First-principles data

When Ra3PI2 (C2/m) is calculated with r²SCAN+rVV10, the formation enthalpy is -1.54 eV per atom.
When CsLi2(NH2)3 (Cmcm) is calculated with r²SCAN+rVV10, the calculated VBM–CBM gap is 2.78 eV.
When CaScPd2Al4 (Amm2) is calculated with r²SCAN, the imaginary part of the interband dielectric function at 0.5 eV is 67, the imaginary part of the interband dielectric function at 0.75 eV is 39, the imaginary part of the interband dielectric function at 1 eV is 27, the imaginary part of the interband dielectric function at 1.25 eV is 25, the imaginary part of the interband dielectric function at 1.5 eV is 19 and the imaginary part of the interband dielectric function at 2 eV is 17.
We ran r²SCAN on TlIn2F7 (Cmmm) and found that its average Bader volume of Tl is 29.6 Å³, its average Bader volume of In is 10.7 Å³ and its average Bader volume of F is 14.5 Å³.